Simulation summary

CdHgZn6TeSe7 in Cm, No. 8 by HSEsol (remark: doubtful: it includes the strain energy of another functional's geometry) -> energy of mixing from CdHgZn6Te8 and CdHgZn6Se8 in the Cm structure 10.68 meV/atom